TiTa2Nb5 (space group I4/mmm), V substituting for Ti, 1 in 4 by PET-OMat-S (machine-learned potential) => energy of substitution 0.1 eV
TaNb2CN2 (space group P3m1, No. 156), Se(C) (site 1 of 2), site fraction 1/8 by DFT-r2SCAN => D(E) averaged from about 0.4 eV below to about 0.4 eV above E_F 0.306 states/eV per atom
Fe4ZnGa (space group C2/m, No. 12) by DFT-PBEsol => D(E) averaged from about 0.2 eV below to about 0.2 eV above E_F 0.449 states/eV per atom, spin polarization ratio near the Fermi energy 11.44 %, maximum local spin moment 2.262 Bohr magnetons
(110) Cs2TcBr6 surface (space group Fm-3m, No. 225), film thickness 7.4 Å by DFT-r2SCAN => E_surf 0.1 J m-2
Tl2SnO3 (space group Pnma, No. 62), V(Tl)× (4-fold site), supercell size: 48 atoms, reference: pure elements by DFT-r2SCAN => energy of formation 1.7 eV
Zr5Si3N (space group P63/mcm), Ge substituting for Si, 1 in 12 by DFT-r2SCAN => D(E) averaged from about 0.4 eV below to about 0.4 eV above E_F 0.411 states/eV per atom
B2 NiMn (space group Pm-3m), Cu substituting for Ni, 1 in 16 by DFT-PBEsol => D(E) averaged from about 0.4 eV below to about 0.4 eV above E_F 0.781 states/eV per atom, spin polarization ratio near the Fermi energy -40.92 %, cell spin magnetic moment 67.97 Bohr magnetons, maximum local spin moment 3.421 Bohr magnetons
hexagonal Ni3N, Co(Ni), site fraction 1/18 by DFT-PBEsol => D(E) averaged from about 0.4 eV below to about 0.4 eV above E_F 0.777 states/eV per atom
Y2ScAg (space group P4/mmm), (110) surface, 7.4 Å film by HISS => D(E) averaged from about 0.2 eV below to about 0.2 eV above E_F 1.115 states/eV per atom
Zn5S2SeTe2 (space group R3m, No. 160) by Stillinger-Weber (force field) => G_VRH 35.39 GPa, polycrystalline Young's modulus (Hill) 94.49 GPa, elastic tensor component C11 169.2 GPa, elastic tensor component C12 84.65 GPa, elastic tensor component C13 61.44 GPa, elastic tensor component C33 123.9 GPa
Sc4HfN4 (space group R-3m), neutral Hf vacancy, 36-atom cell by DFT-r2SCAN => average outward relaxation of the first-neighbor shell around the defect 0.127 Å, largest displacement of a host atom 0.141 Å
Ga2Al3PSb2As2 (space group C2) by LAK (remark: doubtful: it includes the strain energy of another functional's geometry) => Ga2Al3PAs4–Ga2Al3PSb4 mixing energy (Imm2 endmembers as reference) 16.99 meV per atom
Ag4Zn (space group C2/m, No. 12) by HSEsol => D(E) averaged from about 0.2 eV below to about 0.2 eV above E_F 0.237 states/eV per atom
MoSeTe (space group Imm2, No. 44), 2D form, 1-layer-thick film by DFT (LDA) => electron affinity χ 4.1 eV
(100) ZrCoGe surface (space group P4/nmm, No. 129), film thickness 13.3 Å by DFT-PBEsol => vacuum work function 3.9 eV
SrSnO3 (space group R-3c, No. 167), Ag(Sr), 12.5% Ag doping by DFT-r2SCAN => cell spin magnetic moment 1 Bohr magnetons, maximum local spin moment 0.212 Bohr magnetons